DFT results

Calculations on As1 Ga1 In1 P1 in Pm with HSE03 (remark: doubtful: it includes the strain energy of another functional's geometry) yield an energy relative to the Pmc21 ordering of 13.30 meV atom⁻¹.

With PBE, we obtain for ordered Sn<sub>0.5</sub>Ge<sub>0.5</sub>Se in Pmn2<sub>1</sub> (Pm order with 100% unlike pairs) (remark: doubtful: it includes the strain energy of another functional's geometry) an energy relative to the Pmc21 ordering of 1.704 meV atom⁻¹.

With WC, we obtain for ordered Mg<sub>0.5</sub>Zn<sub>0.5</sub>O in Pmn2<sub>1</sub> (remark: doubtful: it includes the strain energy of another functional's geometry) an energy relative to the Pmc21 ordering of 2.173 meV atom⁻¹.

Calculations on ordered HgS<sub>0.5</sub>Se<sub>0.5</sub> in Pmn2<sub>1</sub> with Stillinger-Weber (force field) yield an energy relative to the Pmc21 ordering of 1.898 meV atom⁻¹.